Simulation summary

When the (100) surface of CrGeO4 (I41md) (9.3 Å film) is calculated with r²SCAN+rVV10 (remark: doubtful: it includes the strain energy of another functional's geometry), the surface energy is 1.3 J/m2.